Computed values

1. clean tungsten (110) surface, ordered monolayer of the carboxylic acid C12H22O2 (R-COOH → RCOO* + ½ H2, R = undec-10-enyl), 4.72 molecules/nm², 1 per cell: optB88-vdW on rev-vdW-DF2 geometries (remark: not checked against measurements; a carboxylate has bent over, and binds through its carbon too) average reaction energy per adsorbate (uncoated surface and gas as reference, negative = favourable) -3.40 eV